Simulation summary

Compound & Space group & Method & Result \\
\hline
rhombohedral U3MnRb2O12 & R-3m, no. 166 & r2SCAN+U & energy separation to the next valence band of the same spin 0.00 eV \\
tetragonal MgY5 & P4/mmm, no. 123 & r2SCAN meta-GGA & incompressibility 41 GPa \\
rhombohedral Cu4CaAs2 & R-3m, no. 166 & r2SCAN meta-GGA & L* (CIELAB colour) 76; CIE 1976 a* coordinate -2; CIELAB yellow-blue coordinate b* 6; CIE 1976 a,b chroma 6 \\
rhombohedral SnCr2ZnO6 & R3, no. 146 & r2SCAN+U & ratio of bulk to shear moduli (K/G) 2.14; longitudinal sound velocity 7.42 km s⁻¹; transverse wave speed c_T 3.98 km s⁻¹; mean sound velocity v_m 4.44 km s⁻¹; θ_Debye 604 K; theoretical minimum κ_L 1.8 W/m·K \\